{"compound": "amorphous SiO2 bearing 4.1 fluorine atoms per square nanometer", "system": "surface Si atom (bonded to 3 O, and to N of the adsorbate; 1.4 Å below the adsorbate-free surface's top heavy atom) beside reacted Mo(NMe2)4 (inserted into a surface Si-O bond), at a coverage of 0.69/nm²", "method": "PBEsol ΔSCF on r2SCAN+rVV10 geometries", "remark": "its lab check passed, but had no case like this; one small patch, and a learned potential made the glass; the surface is metastable, as it has a lower form; other products may be lower", "Si 2p3/2 binding energy (referenced to the vacuum level of the adsorbate-free surface, calibrated to one measured line) [eV]": 108.71, "Si 2p3/2 CLS relative to the substrate component [eV]": -0.54}
{"compound": "dimer-reconstructed Si0.5Ge0.5(100) bearing OH on Si and H on Ge in all dimers, in an alternating left-right pattern along the row", "system": "surface Si atom (bonded to Si and 2 Ge, and to O of the adsorbate; 1.5 Å below the adsorbate-free surface's top heavy atom) beside reacted AlMe2(OiPr) (turned into C5H14AlO2 (with OH from the slab, on Si)), at a coverage of 0.82/nm²", "method": "r2SCAN ΔSCF on r2SCAN+rVV10 geometries", "remark": "its lab check passed, but had no case like this; one random arrangement of the alloy; other products may be lower", "Si 2p3/2 binding energy (referenced to the vacuum level of the adsorbate-free surface, calibrated to one measured line) [eV]": 104.81, "Si 2p3/2 CLS relative to the substrate component [eV]": 1.17, "initial-state contribution to the Si 2p3/2 core-level shift relative to the substrate peak [eV]": 0.93, "final-state relaxation term in BE(Si 2p3/2) − BE(substrate Si 2p3/2) [eV]": 0.24}
{"compound": "pristine β-Si3N4(0001)", "system": "surface Si atom (bonded to H and 3 N; 0.2 Å below the adsorbate-free surface's top heavy atom) beside reacted SiH3(NMe2) (split into C2H8NSi (on N and Si) and H (on Si)), at a coverage of 0.67/nm²", "method": "r2SCAN ΔSCF on r2SCAN+rVV10 geometries", "remark": "its lab check passed, but had no case like this; the surface is metastable, as it has a lower form; other products may be lower", "Si 2p3/2 binding energy (referenced to the vacuum level of the adsorbate-free surface, calibrated to one measured line) [eV]": 107.20, "Si 2p3/2 CLS relative to the substrate component [eV]": 0.39, "initial-state contribution to the Si 2p3/2 core-level shift relative to the substrate peak [eV]": 0.27, "final-state relaxation term in BE(Si 2p3/2) − BE(substrate Si 2p3/2) [eV]": 0.12}
{"compound": "unpassivated Si(111) surface in the 2×2 adatom–rest-atom structure", "system": "surface Si atom (bonded to 3 Si, and to Cl of the adsorbate; 0.2 Å above the adsorbate-free surface's top heavy atom) beside reacted SiH2Cl2 (split into ClH2Si (on Si) and Cl (on Si)), at a coverage of 0.65/nm²", "method": "HSE06 ΔSCF on r2SCAN+rVV10 geometries", "remark": "its lab check passed, but had no case like this; the real surface's full reconstruction is left out; other products may be lower", "Si 2p3/2 binding energy (referenced to the vacuum level of the adsorbate-free surface, calibrated to one measured line) [eV]": 105.17, "Si 2p3/2 CLS relative to the substrate component [eV]": 1.06}
{"compound": "a-InGaZnO4 functionalized with OH at 6.9 groups/nm²", "system": "Si atom (in C4H11O3Si; bonded to 3 O, and to O of the surface) of the adsorbed product of the step O-Si(OEt)3* + H2O → O-Si(OH)(OEt)2* + EtOH (earlier: Si(OEt)4 binds at O-H and loses OEt as EtOH), at a coverage of 0.86/nm²", "method": "PBEsol ΔSCF on r2SCAN+rVV10 geometries", "remark": "its lab check passed, but had no case like this; one small patch, and a learned potential made the glass; the surface is metastable, as it has a lower form; the product may have lower forms", "Si 2p3/2 binding energy (referenced to the vacuum level of the adsorbate-free surface, calibrated to one measured line) [eV]": 106.24}